Simulation summary

| Crystal | Space group | System | Functional | Remark | Result |
|---|---|---|---|---|---|
| gas-phase reaction ZrCp2(OtBu)2 → ZrCp2(OH)(OtBu) + Me2C=CH2 | - | - | ωB97M(2)//PBE0-D3(BJ) | not checked against measurements | ΔH^‡(298 K), single step 250.3 kJ mol⁻¹ |
| surface reaction CH3CH2C(O)CHCHCHCHCH(ads) + O(ads) → CH3CH2C(O)CHCHCCHCH(ads) + OH(ads) on Mo(110) | - | - | RPBE//rev-vdW-DF2 | not checked against measurements | ΔE of reaction with adsorbates at infinite separation 0.72 eV |
| amorphous multicomponent oxide with In, Ga and Zn cations in a mole ratio of 5:1:6 | - | O atom (neighbours Zn at 2.00 Å (which has 4 O), Zn at 2.19 Å (5 O), In at 2.19 Å (6 O), In at 2.21 Å (6 O)), non-defective cell, melt-quench realization 3, spectrum broadened by 1 eV, photon energies calibrated using the experimental ZnO peak | LAK with a full core hole on r2SCAN geometries | such values missed their lab check; a learned potential made the glass | onset energy of the oxygen K-edge NEXAFS spectrum at the 0.25 Mb level 531.60 eV; O K-edge XAS intensity-weighted average energy (IWAE, 528–548 eV) 537.84 eV; photon energy of the 1st of 2 absorption maxima at the oxygen K edge 534.2 eV; O K-edge XAS peak position (peak 2 of 2) 537.6 eV |
| CH3CH2CH3(ads) on Al3Ti(110) with Al termination | - | - | optB88-vdW//rev-vdW-DF2 | the same calculation in rev-vdW-DF2 missed its lab check | adsorption energy ΔE_ads (exothermic negative) -0.33 eV; E_f (vs. CH4(g), H2(g)) 1.00 eV |
| aqueous conversion of [Ge(H3SiO4)(OH)3] (tetrahedral, singlet, ligand bound by 1 O, protonated at O ×3) to [Ge(H3SiO4)(OH)3(H2O)] (trigonal bipyramidal, singlet, ligand bound by 1 O, protonated at O ×3) | - | balanced by liquid water; ligand, in any protonation state: silicate | LC-ωPBE-D3(BJ)/SMD//B3LYP-D4 with no outer waters | not checked against measurements | standard Gibbs free energy change at 25 °C 25.9 kJ mol⁻¹ |
| Rh (rhodium) | Fm-3m, no. 225 | (132) surface, stepped surface with (111) terraces, unreconstructed | r2SCAN+rVV10 on rescaled PBEsol geometries | not checked against measurements; run without spin, though a magnetic state lies lower | surface energy γ 3.07 J m-2 |
| additional F atom in a-Ta2N | - | averaged over supercells, most stable site in each | r2SCAN | a most stable site has a host atom moved to another place, and a lower one may have been missed; a learned potential made the glass | distance from F to the nearest host atom 2.17 Å; coordination number of F 3.3 |
| first transition state in the aqueous cleavage of the Mo-O bond of MoO2(OH)-OMoO2OH (a cluster model of MoO3) by NH2OH (by its O) | - | 3 further explicit waters, etchant at 1 mol/L, a path on which the metal first binds the new group; at this point: Mo-O forms and H transfer | ωB97M-V/SMD//B3LYP-D4 | - | Mo-O Wiberg bond order (bond to the leaving group) 0.78; intrinsic atomic orbital partial charge on the central molybdenum atom 1.91 e; q_IAO(leaving O) -0.84 e; Wiberg bond order of the Mo–O bond being formed 0.14 |
| amorphous Si3N4 with surface densities of 4.3 NH2 and 4.3 NH per nm² | - | reaction N-[C2H6ClSi]* + Hf(NMe2)4 → N-Hf(NMe2)3* + [C2H6ClSi]NMe2 (Hf(NMe2)4 = tetrakis(dimethylamido)hafnium) at a full inhibitor layer of dichlorodimethylsilane (bound by SiMe2Cl2 + H* → SiC2H6Cl* + HCl; 2.6 per nm²), less one molecule per cell,, 1.16 nm² slab cell, gas phase at 10 Pa | transition-state theory on ωB97M-V//r2SCAN+rVV10 | not checked against measurements; a higher saddle may lie on the way; an unconfirmed saddle; its edge-sharing tetrahedra may be unusually reactive; one patch of a glass that a learned potential made; the slab has a lower form; with estimated vibrations | log k (base 10, k in s⁻¹) for the surface reaction from the adsorbed state at 250 °C -18.0 |
| additional F atom in a-WN | - | in one cell, at the highest saddle of the easiest endless path, with nearby atoms W 1.99, W 2.13, W 2.14, N 2.26, N 2.27 Å away, without zero-point energy | RPBE on rescaled r2SCAN geometries | not checked against measurements; a cell of the glass isn't fully settled; for H in metallic glasses such barriers are mostly above the measured ones; a learned potential made the glass | activation energy for permeation per atom relative to F2 gas 0.29 eV; diffusion barrier 2.44 eV |
| hydroxylated α-quartz SiO2(0001) with 9.7 geminal silanols per nm², after adsorption of 4.2 HF per nm² | - | simulation cell with a 1.44 nm² cross-section parallel to the surface | r2SCAN+rVV10 | a rebuilt layer, which a real surface needn't reach; from a provisional projection | initial-state average ICOHP of the back bonds to O left unbroken, for surface Si that gains 1 added F neighbours -8.92 eV; back-bond strength as mean ICOHP after modification, intact Si–O bonds of surface Si bonded to 1 added F -9.14 eV |
| N on O's site in amorphous InGaZnO4 | - | at an O site originally bonded to Zn at 1.92 Å, Zn at 1.95 Å, In at 2.09 Å, Zn at 2.22 Å, Fermi level at the conduction band minimum, against ½N2 and ½O2 | HISS | a learned potential made the glass; not checked against measurements, and a related check on crystals missed; one site in one model | ΔEf (charge +1) 6.26 eV; ΔEf (charge -1) 3.97 eV |
| reaction NiCp2* → Ni(cyclo[CCHCHCHCH])(Cp)* + H* on Si-terminated NiSi2(111) | - | - | rev-vdW-DF2 | this method missed its lab check | activation energy from the adsorbed reactant 1.10 eV; TS energy vs. gas-phase reactant -0.13 eV |
| amorphous In-Ga-Zn oxide (In:Ga:Zn = 2:3:1) | - | In atom (bonded to 6 O at 2.06 to 2.31 Å), defect-free, quenched sample 2 | r2SCAN | such values missed their lab check, which had only other elements; a learned potential made the glass; the sign means little, as η is near 1 | ¹¹⁵In NMR quadrupolar coupling parameter C_Q 201 MHz; ηQ 0.94 |
| reaction [GeF4–F]⁻(aq) + H2O (Ge–F bond scission) | - | in neat water with 3 additional explicit waters, associative route | B3LYP-D4/C-PCM | this method missed its lab check | increase in Gibbs energy at 25 °C across the pair of points setting the barrier in ωB97M-V 54.6 kJ mol⁻¹ |
| fluorosilicate glass (SiOF) with 7% F (modelled as Si36F8O68) | - | reaction Si-O + HF → Si-F + H-O of one molecule with one Si-O bond, at one 1.63 Å bond picked as typical, with the attacked Si bonded to 4 O, and the leaving O to 2 Si at an angle of 130° to the bond | PBE0-D3(BJ) on r2SCAN+rVV10 geometries | barely checked against measurements; the glass is a bond-switching model; probably about 0.2 eV too low, to judge by coupled cluster on molecules | TS energy (relative to the isolated molecule and bare glass) 1.16 eV; activation energy Ea from the lowest-energy pre-reaction state at the bond 0.98 eV |
| the gas-phase dissociative electron attachment e⁻ + Ir(Me-amd)(CO)2 → Ir(Me-amd)(CO)⁻ (rearranged) + CO | - | Me-amd: N,N'-dimethylacetamidinato | ωB97M-V//ωB97X-D3(BJ) | not checked against measurements | minimum energy thermochemically required for the reaction at 0 K 1.38 eV |
| isolated neutral K–Ta diatomic system | - | lowest state found, E(AB) − E(A) − E(B) | scalar-relativistic CCSD(T) | not checked against measurements | interaction energy at a separation of 0.45 Å 2569.9 eV; interaction energy at a separation of 0.5 Å 1837.9 eV; interaction energy at a separation of 0.6 Å 1011.0 eV; interaction energy at a separation of 0.7 Å 596.9 eV; interaction energy at a separation of 0.8 Å 362.4 eV; interaction energy at a separation of 0.9 Å 225.2 eV |
| bare W(110) | - | C atom (in CO; bonded to O, and to 4 W of the surface) of the adsorbed product of the step CoCp(CO)2 → Co(C5H5)(CO)* + CO*, coverage 0.88 per nm² | r2SCAN ΔSCF on r2SCAN+rVV10 geometries | not checked against measurements; the product may have lower forms | XPS chemical shift of C 1s from C bonded to O and Co in gas-phase cyclopentadienylcobalt dicarbonyl, with the work function of the surface before adsorption added -3.15 eV; initial-state part of the C 1s shift (relative to C bonded to O and Co in gaseous CoCp(CO)2, after adding the adsorbate-free surface's work function) 0.30 eV; final-state (screening) part of the C 1s shift (relative to C bonded to O and Co in gaseous CoCp(CO)2, after adding the adsorbate-free surface's work function) -3.45 eV |
| gas-phase reaction PH2(NH2) → PH + NH3 | - | - | ωB97M-V//PBE0-D3(BJ) | not checked against measurements | ΔH(298 K) of reaction 202.8 kJ mol⁻¹; ΔG_rxn at 298 K and 1 bar 164 kJ mol⁻¹; ΔG_rxn at 500 K and 1 bar 138 kJ mol⁻¹; ΔG_rxn at 700 K and 1 bar 112 kJ mol⁻¹ |
| H_i near the a-HfO2/a-In3GaZn2O8 interface | - | d = 0.6 Å from interface 1 into a-HfO2, bonding: 1 O (q = +1), 2 Hf + 1 Zn (q = -1) | HSE06 | one site in one model | total spin magnetic moment (q = +1) 0.00 Bohr magnetons; minimum bond length at the H atom (H–O bond), charge state +1 0.967 angstrom; net atomic charge on the H atom from IAO population analysis, charge state +1 0.38 e |
| GaCl3/NH-terminated TiN(111), NH filling the next N layer | - | undissociated, 1.08 molecules/nm² | vdW-DF2 | an idealized termination | minimum Ga-N distance between adsorbate Ga and surface N 2.03 angstrom |
| bixbyite indium oxide | - | H substituting for O, defects of charge +1 at 1 × 10²⁰ cm⁻³, no scattering by free electrons or holes | HSE06 (partly with r2SCAN force constants) + T-matrix and Boltzmann transport | the same calculation in r2SCAN missed its lab check on dopants that give free carriers; the defect's scattering is probably a little low; rough, as an atom is too loosely held to be harmonic | lattice thermal conductivity (T = 300 K, boundary mean free path Λb = 20 nm) 3.37 W/m-K; lattice thermal conductivity (T = 300 K, boundary mean free path Λb = 100 nm) 5.06 W/m-K; lattice thermal conductivity (T = 300 K, boundary mean free path Λb = 1000 nm) 7.89 W/m-K |
| quartz-type germanium dioxide | - | B substituting for Ge, energetically preferred configuration in each charge state | HSE06 | not checked against measurements | Ω_rel at q = 0 -8.9 Å^3 |